Relaxed structures from a DFT study of the reaction SiH3Cl(g) → SiH3* + Cl* (dissociative adsorption) at two neighbouring atoms of a step's edge (bare C and bare C) on otherwise H-covered 4H-SiC(0001) with bilayer steps

They can include metastable forms and reference structures, such as a clean host or a free molecule. Learned potentials proposed many of the starting structures, and made any amorphous part.

A slab (C80ClH65Si81, net moment 2 μB), relaxed in r2SCAN+rVV10 with the first 96 atoms held:
227
Lattice="12.2996 0 0 0 21.3035 0 0 0 22.5" pbc="T T F"
H 0 1.775 6
H 3.075 1.775 6
H 6.15 1.775 6
H 9.225 1.775 6
H 1.537 4.438 6
H 4.612 4.438 6
H 7.687 4.438 6
H 10.762 4.438 6
H 0 7.101 6
H 3.075 7.101 6
H 6.15 7.101 6
H 9.225 7.101 6
H 1.537 9.764 6
H 4.612 9.764 6
H 7.687 9.764 6
H 10.762 9.764 6
H 0 12.427 6
H 3.075 12.427 6
H 6.15 12.427 6
H 9.225 12.427 6
H 1.537 15.09 6
H 4.612 15.09 6
H 7.687 15.09 6
H 10.762 15.09 6
H 0 17.753 6
H 3.075 17.753 6
H 6.15 17.753 6
H 9.225 17.753 6
H 1.537 20.416 6
H 4.612 20.416 6
H 7.687 20.416 6
H 10.762 20.416 6
C 0 1.775 7.08
C 3.075 1.775 7.08
C 6.15 1.775 7.08
C 9.225 1.775 7.08
C 1.537 4.438 7.08
C 4.612 4.438 7.08
C 7.687 4.438 7.08
C 10.762 4.438 7.08
C 0 7.101 7.08
C 3.075 7.101 7.08
C 6.15 7.101 7.08
C 9.225 7.101 7.08
C 1.537 9.764 7.08
C 4.612 9.764 7.08
C 7.687 9.764 7.08
C 10.762 9.764 7.08
C 0 12.427 7.08
C 3.075 12.427 7.08
C 6.15 12.427 7.08
C 9.225 12.427 7.08
C 1.537 15.09 7.08
C 4.612 15.09 7.08
C 7.687 15.09 7.08
C 10.762 15.09 7.08
C 0 17.753 7.08
C 3.075 17.753 7.08
C 6.15 17.753 7.08
C 9.225 17.753 7.08
C 1.537 20.416 7.08
C 4.612 20.416 7.08
C 7.687 20.416 7.08
C 10.762 20.416 7.08
Si 0 0 7.707
Si 3.075 0 7.707
Si 6.15 0 7.707
Si 9.225 0 7.707
Si 1.537 2.663 7.707
Si 4.612 2.663 7.707
Si 7.687 2.663 7.707
Si 10.762 2.663 7.707
Si 0 5.326 7.707
Si 3.075 5.326 7.707
Si 6.15 5.326 7.707
Si 9.225 5.326 7.707
Si 1.537 7.989 7.707
Si 4.612 7.989 7.707
Si 7.687 7.989 7.707
Si 10.762 7.989 7.707
Si 0 10.652 7.707
Si 3.075 10.652 7.707
Si 6.15 10.652 7.707
Si 9.225 10.652 7.707
Si 1.537 13.315 7.707
Si 4.612 13.315 7.707
Si 7.687 13.315 7.707
Si 10.762 13.315 7.707
Si 0 15.978 7.707
Si 3.075 15.978 7.707
Si 6.15 15.978 7.707
Si 9.225 15.978 7.707
Si 1.537 18.641 7.707
Si 4.612 18.641 7.707
Si 7.687 18.641 7.707
Si 10.762 18.641 7.707
C 0 0.006 9.546
C 3.075 0.007 9.546
C 6.15 0.007 9.546
C 9.225 0.007 9.546
C 1.537 2.65 9.578
C 10.762 2.65 9.579
C 4.612 2.651 9.579
C 7.687 2.651 9.579
C 0 5.298 9.602
C 3.074 5.298 9.603
C 6.15 5.299 9.604
C 9.225 5.298 9.603
C 1.538 7.97 9.604
C 4.612 7.963 9.599
C 7.687 7.963 9.599
C 10.762 7.97 9.604
C 0 10.645 9.609
C 3.073 10.646 9.606
C 6.15 10.647 9.603
C 9.227 10.646 9.606
C 1.538 13.321 9.595
C 4.613 13.32 9.597
C 7.687 13.32 9.596
C 10.761 13.32 9.597
C 0 15.994 9.6
C 3.075 15.994 9.6
C 6.15 15.994 9.6
C 9.224 15.994 9.6
C 1.538 18.677 9.649
C 4.613 18.677 9.65
C 7.687 18.677 9.65
C 10.762 18.677 9.649
Si 0 1.756 10.172
Si 3.075 1.757 10.172
Si 6.15 1.757 10.172
Si 9.225 1.757 10.172
Si 1.537 4.401 10.231
Si 4.612 4.402 10.232
Si 7.688 4.402 10.232
Si 10.763 4.401 10.231
Si 0 7.067 10.235
Si 3.074 7.068 10.238
Si 6.15 7.069 10.241
Si 9.226 7.068 10.238
Si 1.538 9.746 10.245
Si 10.763 9.746 10.244
Si 4.612 9.754 10.23
Si 7.687 9.754 10.23
Si 0 12.43 10.207
Si 3.075 12.428 10.212
Si 6.149 12.427 10.214
Si 9.223 12.428 10.211
Si 1.538 15.1 10.214
Si 4.612 15.099 10.216
Si 7.687 15.1 10.214
Si 10.762 15.1 10.214
Si 0 17.771 10.245
Si 3.075 17.771 10.245
Si 6.15 17.771 10.245
Si 9.225 17.771 10.245
Si 1.538 20.496 10.257
Si 4.613 20.497 10.257
Si 7.687 20.497 10.257
Si 10.762 20.496 10.257
H 6.151 12.44 11.704
H 9.218 12.45 11.703
H 0 12.463 11.699
H 3.075 12.45 11.702
H 1.537 15.093 11.705
H 4.614 15.092 11.706
H 7.687 15.092 11.705
H 10.762 15.094 11.705
H 0 17.736 11.736
H 3.075 17.736 11.736
H 6.15 17.736 11.736
H 9.225 17.736 11.736
C 0 1.586 12.048
C 3.075 1.587 12.048
C 6.15 1.589 12.048
C 9.225 1.587 12.048
C 1.536 4.292 12.118
C 4.611 4.294 12.12
C 7.689 4.295 12.12
C 10.764 4.292 12.118
C 0 6.994 12.123
C 3.067 6.989 12.128
C 6.15 6.984 12.134
C 9.233 6.989 12.129
C 4.608 9.502 12.058
C 7.692 9.505 12.059
C 1.534 9.644 12.122
C 10.768 9.644 12.121
Si 1.538 0.518 12.347
Si 4.613 0.52 12.347
Si 7.687 0.52 12.347
Si 10.762 0.518 12.347
H 1.531 10.659 12.544
H 10.773 10.659 12.541
Si 0 3.36 12.72
Si 3.074 3.362 12.72
Si 6.15 3.365 12.721
Si 9.226 3.362 12.72
Si 1.532 6.082 12.739
Si 4.606 6.085 12.743
Si 7.694 6.085 12.744
Si 10.769 6.082 12.739
Si 0.001 8.772 12.752
Si 3.064 8.781 12.763
Si 6.149 8.792 12.768
Si 9.238 8.781 12.759
H 1.538 21.201 13.698
H 4.613 21.203 13.699
H 7.687 21.203 13.699
H 10.762 21.202 13.698
H 7.344 11.541 13.885
H 0 3.348 14.21
H 3.073 3.35 14.211
H 9.227 3.35 14.211
H 6.15 3.352 14.211
H 1.529 6.088 14.23
H 4.602 6.09 14.235
H 7.697 6.09 14.235
H 10.772 6.088 14.23
H 0 8.771 14.242
H 9.219 8.793 14.25
H 3.081 8.784 14.251
H 6.149 8.812 14.257
Cl 4.553 12.038 14.451
Si 6.543 12.176 14.957
H 6.89 13.607 15.083
H 6.746 11.47 16.239

A slab (C80ClH65Si81), relaxed in r2SCAN+rVV10 with the first 96 atoms held:
227
Lattice="12.2996 0 0 0 21.3035 0 0 0 22.5" pbc="T T F"
H 0 1.775 6
H 3.075 1.775 6
H 6.15 1.775 6
H 9.225 1.775 6
H 1.537 4.438 6
H 4.612 4.438 6
H 7.687 4.438 6
H 10.762 4.438 6
H 0 7.101 6
H 3.075 7.101 6
H 6.15 7.101 6
H 9.225 7.101 6
H 1.537 9.764 6
H 4.612 9.764 6
H 7.687 9.764 6
H 10.762 9.764 6
H 0 12.427 6
H 3.075 12.427 6
H 6.15 12.427 6
H 9.225 12.427 6
H 1.537 15.09 6
H 4.612 15.09 6
H 7.687 15.09 6
H 10.762 15.09 6
H 0 17.753 6
H 3.075 17.753 6
H 6.15 17.753 6
H 9.225 17.753 6
H 1.537 20.416 6
H 4.612 20.416 6
H 7.687 20.416 6
H 10.762 20.416 6
C 0 1.775 7.08
C 3.075 1.775 7.08
C 6.15 1.775 7.08
C 9.225 1.775 7.08
C 1.537 4.438 7.08
C 4.612 4.438 7.08
C 7.687 4.438 7.08
C 10.762 4.438 7.08
C 0 7.101 7.08
C 3.075 7.101 7.08
C 6.15 7.101 7.08
C 9.225 7.101 7.08
C 1.537 9.764 7.08
C 4.612 9.764 7.08
C 7.687 9.764 7.08
C 10.762 9.764 7.08
C 0 12.427 7.08
C 3.075 12.427 7.08
C 6.15 12.427 7.08
C 9.225 12.427 7.08
C 1.537 15.09 7.08
C 4.612 15.09 7.08
C 7.687 15.09 7.08
C 10.762 15.09 7.08
C 0 17.753 7.08
C 3.075 17.753 7.08
C 6.15 17.753 7.08
C 9.225 17.753 7.08
C 1.537 20.416 7.08
C 4.612 20.416 7.08
C 7.687 20.416 7.08
C 10.762 20.416 7.08
Si 0 0 7.707
Si 3.075 0 7.707
Si 6.15 0 7.707
Si 9.225 0 7.707
Si 1.537 2.663 7.707
Si 4.612 2.663 7.707
Si 7.687 2.663 7.707
Si 10.762 2.663 7.707
Si 0 5.326 7.707
Si 3.075 5.326 7.707
Si 6.15 5.326 7.707
Si 9.225 5.326 7.707
Si 1.537 7.989 7.707
Si 4.612 7.989 7.707
Si 7.687 7.989 7.707
Si 10.762 7.989 7.707
Si 0 10.652 7.707
Si 3.075 10.652 7.707
Si 6.15 10.652 7.707
Si 9.225 10.652 7.707
Si 1.537 13.315 7.707
Si 4.612 13.315 7.707
Si 7.687 13.315 7.707
Si 10.762 13.315 7.707
Si 0 15.978 7.707
Si 3.075 15.978 7.707
Si 6.15 15.978 7.707
Si 9.225 15.978 7.707
Si 1.537 18.641 7.707
Si 4.612 18.641 7.707
Si 7.687 18.641 7.707
Si 10.762 18.641 7.707
C 0 0.003 9.545
C 3.075 0.003 9.545
C 6.149 0.002 9.545
C 9.224 0.003 9.545
C 1.537 2.645 9.578
C 4.612 2.644 9.577
C 7.686 2.645 9.577
C 10.761 2.644 9.577
C 3.076 5.294 9.598
C 6.148 5.295 9.597
C 9.223 5.291 9.598
C 12.298 5.291 9.6
C 1.536 7.961 9.599
C 4.611 7.99 9.626
C 7.686 7.974 9.617
C 10.76 7.965 9.603
C 3.073 10.645 9.62
C 12.296 10.641 9.611
C 6.147 10.656 9.632
C 9.224 10.652 9.622
C 1.534 13.323 9.589
C 4.606 13.327 9.582
C 7.699 13.33 9.582
C 10.775 13.328 9.578
C 0.002 15.998 9.599
C 3.074 15.996 9.6
C 6.15 15.994 9.6
C 9.228 15.997 9.6
C 1.538 18.676 9.648
C 4.612 18.675 9.649
C 7.687 18.674 9.649
C 10.763 18.676 9.649
Si 0 1.751 10.171
Si 3.074 1.751 10.171
Si 6.149 1.75 10.171
Si 9.224 1.751 10.171
Si 1.537 4.395 10.228
Si 4.611 4.394 10.227
Si 7.685 4.394 10.227
Si 10.761 4.392 10.228
Si 3.074 7.063 10.231
Si 6.143 7.064 10.232
Si 9.225 7.057 10.231
Si 12.298 7.059 10.232
Si 1.533 9.736 10.241
Si 0 12.43 10.203
Si 3.069 12.436 10.196
Si 6.155 12.459 10.192
Si 9.243 12.452 10.202
Si 1.537 15.101 10.213
Si 4.611 15.1 10.212
Si 7.69 15.102 10.212
Si 10.766 15.101 10.21
Si 0.001 17.772 10.244
Si 3.075 17.771 10.244
Si 6.15 17.77 10.245
Si 9.226 17.771 10.245
Si 10.758 9.741 10.251
Si 4.608 9.779 10.311
Si 7.686 9.762 10.254
Si 1.537 20.492 10.255
Si 4.612 20.492 10.255
Si 7.687 20.491 10.255
Si 10.762 20.493 10.255
H 3.042 12.482 11.682
H 9.318 12.547 11.675
H 12.296 12.465 11.695
H 6.154 12.579 11.653
H 1.537 15.089 11.703
H 4.61 15.085 11.702
H 7.689 15.087 11.702
H 10.767 15.085 11.7
H 0.001 17.738 11.736
H 3.075 17.737 11.736
H 6.15 17.736 11.736
H 9.226 17.738 11.736
C 0 1.575 12.047
C 3.073 1.576 12.047
C 6.148 1.576 12.047
C 9.223 1.576 12.047
C 1.535 4.279 12.115
C 4.608 4.274 12.113
C 7.684 4.276 12.114
C 10.762 4.273 12.114
C 3.07 6.967 12.112
C 6.139 6.958 12.108
C 9.227 6.952 12.113
C 12.294 6.972 12.119
C 1.526 9.603 12.109
C 10.751 9.613 12.128
C 7.682 9.56 12.156
C 4.604 9.691 12.236
Si 1.536 0.506 12.345
Si 4.611 0.508 12.345
Si 7.686 0.507 12.345
Si 10.761 0.508 12.345
H 1.522 10.613 12.536
H 10.736 10.619 12.569
Si -0.001 3.347 12.718
Si 3.071 3.348 12.718
Si 6.147 3.348 12.718
Si 9.222 3.348 12.718
Si 1.532 6.066 12.732
Si 4.603 6.058 12.728
Si 7.682 6.061 12.73
Si 10.765 6.056 12.732
Si 12.293 8.747 12.75
Si 3.054 8.728 12.756
Si 6.123 8.703 12.78
Si 9.245 8.703 12.766
Cl 7.713 11.101 13.154
H 4.967 12.443 13.175
Si 4.429 11.116 13.515
H 1.536 21.188 13.695
H 4.611 21.19 13.696
H 7.686 21.19 13.697
H 10.761 21.189 13.695
H 2.987 11.317 13.817
H -0.001 3.339 14.208
H 3.073 3.341 14.208
H 6.147 3.341 14.208
H 9.221 3.342 14.208
H 1.536 6.079 14.223
H 4.607 6.08 14.22
H 7.68 6.082 14.221
H 10.76 6.072 14.223
H 3.024 8.688 14.246
H 0.001 8.752 14.24
H 6.197 8.643 14.261
H 9.218 8.706 14.252
H 5.046 10.648 14.778

A slab (C80ClH65Si81, net moment 2 μB), relaxed in r2SCAN+rVV10 with the first 96 atoms held:
227
Lattice="12.2996 0 0 0 21.3035 0 0 0 22.5" pbc="T T F"
H 0 1.775 6
H 3.075 1.775 6
H 6.15 1.775 6
H 9.225 1.775 6
H 1.537 4.438 6
H 4.612 4.438 6
H 7.687 4.438 6
H 10.762 4.438 6
H 0 7.101 6
H 3.075 7.101 6
H 6.15 7.101 6
H 9.225 7.101 6
H 1.537 9.764 6
H 4.612 9.764 6
H 7.687 9.764 6
H 10.762 9.764 6
H 0 12.427 6
H 3.075 12.427 6
H 6.15 12.427 6
H 9.225 12.427 6
H 1.537 15.09 6
H 4.612 15.09 6
H 7.687 15.09 6
H 10.762 15.09 6
H 0 17.753 6
H 3.075 17.753 6
H 6.15 17.753 6
H 9.225 17.753 6
H 1.537 20.416 6
H 4.612 20.416 6
H 7.687 20.416 6
H 10.762 20.416 6
C 0 1.775 7.08
C 3.075 1.775 7.08
C 6.15 1.775 7.08
C 9.225 1.775 7.08
C 1.537 4.438 7.08
C 4.612 4.438 7.08
C 7.687 4.438 7.08
C 10.762 4.438 7.08
C 0 7.101 7.08
C 3.075 7.101 7.08
C 6.15 7.101 7.08
C 9.225 7.101 7.08
C 1.537 9.764 7.08
C 4.612 9.764 7.08
C 7.687 9.764 7.08
C 10.762 9.764 7.08
C 0 12.427 7.08
C 3.075 12.427 7.08
C 6.15 12.427 7.08
C 9.225 12.427 7.08
C 1.537 15.09 7.08
C 4.612 15.09 7.08
C 7.687 15.09 7.08
C 10.762 15.09 7.08
C 0 17.753 7.08
C 3.075 17.753 7.08
C 6.15 17.753 7.08
C 9.225 17.753 7.08
C 1.537 20.416 7.08
C 4.612 20.416 7.08
C 7.687 20.416 7.08
C 10.762 20.416 7.08
Si 0 0 7.707
Si 3.075 0 7.707
Si 6.15 0 7.707
Si 9.225 0 7.707
Si 1.537 2.663 7.707
Si 4.612 2.663 7.707
Si 7.687 2.663 7.707
Si 10.762 2.663 7.707
Si 0 5.326 7.707
Si 3.075 5.326 7.707
Si 6.15 5.326 7.707
Si 9.225 5.326 7.707
Si 1.537 7.989 7.707
Si 4.612 7.989 7.707
Si 7.687 7.989 7.707
Si 10.762 7.989 7.707
Si 0 10.652 7.707
Si 3.075 10.652 7.707
Si 6.15 10.652 7.707
Si 9.225 10.652 7.707
Si 1.537 13.315 7.707
Si 4.612 13.315 7.707
Si 7.687 13.315 7.707
Si 10.762 13.315 7.707
Si 0 15.978 7.707
Si 3.075 15.978 7.707
Si 6.15 15.978 7.707
Si 9.225 15.978 7.707
Si 1.537 18.641 7.707
Si 4.612 18.641 7.707
Si 7.687 18.641 7.707
Si 10.762 18.641 7.707
C 0 0.006 9.546
C 3.075 0.007 9.546
C 6.15 0.007 9.546
C 9.225 0.007 9.546
C 1.537 2.65 9.578
C 10.762 2.65 9.578
C 4.612 2.65 9.579
C 7.688 2.651 9.579
C 0 5.298 9.602
C 3.075 5.298 9.602
C 6.15 5.298 9.603
C 9.225 5.298 9.603
C 1.537 7.969 9.604
C 4.613 7.963 9.601
C 7.687 7.963 9.599
C 10.762 7.969 9.604
C 0.001 10.645 9.609
C 3.074 10.645 9.606
C 6.15 10.647 9.604
C 9.227 10.646 9.606
C 1.538 13.32 9.596
C 4.613 13.32 9.597
C 7.686 13.32 9.597
C 10.761 13.32 9.597
C 0 15.994 9.6
C 3.075 15.995 9.599
C 6.15 15.995 9.599
C 9.224 15.994 9.6
C 1.537 18.677 9.649
C 4.612 18.677 9.649
C 7.687 18.677 9.65
C 10.762 18.676 9.649
Si 0 1.756 10.172
Si 3.075 1.756 10.172
Si 6.15 1.757 10.172
Si 9.225 1.756 10.172
Si 1.537 4.4 10.23
Si 4.612 4.401 10.231
Si 7.688 4.401 10.232
Si 10.763 4.4 10.231
Si 0 7.066 10.235
Si 3.073 7.067 10.238
Si 6.15 7.067 10.239
Si 9.226 7.068 10.238
Si 1.538 9.746 10.245
Si 10.763 9.746 10.244
Si 4.613 9.755 10.232
Si 7.687 9.754 10.23
Si 0 12.43 10.207
Si 3.076 12.428 10.213
Si 6.149 12.428 10.215
Si 9.222 12.429 10.211
Si 1.539 15.1 10.215
Si 4.612 15.102 10.215
Si 7.686 15.1 10.215
Si 10.762 15.1 10.215
Si 0 17.771 10.245
Si 3.075 17.771 10.245
Si 6.15 17.771 10.245
Si 9.225 17.771 10.245
Si 1.538 20.496 10.257
Si 4.613 20.496 10.257
Si 7.687 20.497 10.257
Si 10.762 20.496 10.257
H 3.078 12.444 11.703
H 6.15 12.439 11.706
H 9.218 12.448 11.703
H 0 12.462 11.699
H 1.54 15.093 11.705
H 4.613 15.104 11.703
H 7.685 15.093 11.706
H 10.762 15.093 11.705
H 0 17.736 11.736
H 3.075 17.735 11.736
H 6.15 17.735 11.736
H 9.225 17.736 11.736
C 0 1.586 12.048
C 3.075 1.587 12.048
C 6.15 1.589 12.048
C 9.225 1.587 12.048
C 1.536 4.292 12.118
C 4.611 4.294 12.119
C 7.689 4.294 12.12
C 10.764 4.292 12.118
C 0 6.993 12.123
C 3.067 6.988 12.127
C 6.15 6.98 12.13
C 9.232 6.989 12.129
C 4.609 9.505 12.067
C 7.692 9.502 12.061
C 1.533 9.643 12.122
C 10.768 9.643 12.121
Si 1.538 0.518 12.347
Si 4.613 0.519 12.347
Si 7.687 0.519 12.347
Si 10.762 0.517 12.347
H 1.53 10.658 12.544
H 10.773 10.658 12.542
Si 0 3.359 12.72
Si 3.073 3.362 12.72
Si 6.15 3.364 12.721
Si 9.226 3.361 12.72
Si 1.531 6.081 12.738
Si 4.606 6.084 12.742
Si 7.694 6.084 12.743
Si 10.769 6.081 12.739
Si 0 8.771 12.752
Si 3.061 8.778 12.762
Si 6.153 8.783 12.769
Si 9.238 8.78 12.761
H 1.538 21.201 13.698
H 4.613 21.203 13.699
H 7.687 21.204 13.699
H 10.762 21.202 13.699
H 6.582 11.593 14.09
H 0 3.348 14.21
H 9.227 3.35 14.211
H 3.073 3.35 14.211
H 6.15 3.352 14.211
H 1.529 6.088 14.23
H 4.604 6.091 14.233
H 7.694 6.09 14.234
H 10.772 6.088 14.231
H 12.298 8.77 14.242
H 3.075 8.777 14.252
H 6.159 8.777 14.257
H 9.218 8.793 14.251
Cl 4.46 13.539 14.329
Si 5.512 11.931 15.056
H 4.578 10.797 15.212
H 6.1 12.303 16.36
